Simulation summary

We ran r2SCAN with spin–orbit coupling on monoclinic Sb2OF8 (C2/m) and found that its r2SCAN+SOC band gap is 3.11 eV.

When orthorhombic ZrSn2Se4 (Pbam) is calculated with r2SCAN+rVV10, the density-of-states mass of conduction electrons is 2.3 m0, the effective density of states at the conduction band edge at 300 K is 8.8e+19 per cm³, the energy difference between the first and second conduction bands is 0.00 eV, the hole effective mass is 0.54 m0, the m*_DOS,h is 0.93 m0 and the effective density of states in the valence band at 300 K is 2.2e+19 per cm³.

We ran HSE06 on orthorhombic ordered Rb0.5Li0.5LaS2 (Cmcm) and found that its computed electronic band gap is 2.83 eV.

We ran r2SCAN on tetragonal HoBi2O4I (P4/mmm) and found that its average Bader volume of Ho is 12.8 Å^3, its average Bader volume of Bi is 20.4 Å^3, its average Bader volume of O is 13.4 Å^3 and its average Bader volume of I is 40.0 Å^3.

We ran r2SCAN on Sc3FeSn3 (C2/m) and found that its average Bader volume of Sc is 13.1 Å^3, its average Bader volume of Fe is 17.6 Å^3 and its average Bader volume of Sn is 32.4 Å^3.

When trigonal CoCrTeO6 (P-31c) is calculated with r2SCAN+U, the d ln M/d ln V is -0.50 and the inverse volume compressibility is 138 GPa.

We ran r2SCAN on monoclinic HfZrTiPd4As4 (Pm) and found that its V_zz(Hf) is 10.7 ×10²¹ V/m², its quadrupole asymmetry parameter for hafnium is 0.75, its magnitude of the Hf quadrupole coupling constant is 872 MHz, its highest Hf NQR frequency is 176 MHz, its V_zz(Zr) is -2.93 ×10²¹ V/m² and its quadrupole asymmetry parameter for zirconium is 0.24.

When orthorhombic Mn2CoSb (Imm2) is calculated with r2SCAN, the magnitude of the Sb quadrupole coupling constant is 137 MHz and the highest Sb NQR frequency is 41.0 MHz.

When Co(VO)2(PO4)2 (P21/c) is calculated with r2SCAN+U, the 44 component of the elastic stiffness tensor in Voigt notation is 72.3 GPa, the 55 component of the elastic stiffness tensor in Voigt notation is 66.1 GPa, the 66 component of the elastic stiffness tensor in Voigt notation is 75.7 GPa, the 15 component of the elastic stiffness tensor in Voigt notation is 37.2 GPa, the 25 component of the elastic stiffness tensor in Voigt notation is 2.7 GPa and the 35 component of the elastic stiffness tensor in Voigt notation is 34.6 GPa.

When tetragonal BaNb4O6 (P4/mmm) is calculated with HSE06, the computed electronic band gap is 0.00 eV.

We ran r2SCAN on Rb2ZnNp3O12 (C2/m) and found that its mean atomic volume is 17.3 Å³/atom.

We ran r2SCAN on orthorhombic Sc3Al (Immm) and found that its V_zz(Al) is 0.53 ×10²¹ V/m², its quadrupole asymmetry parameter for aluminum is 0.28, its magnitude of the Al quadrupole coupling constant is 1.87 MHz and its highest Al NQR frequency is 0.554 MHz.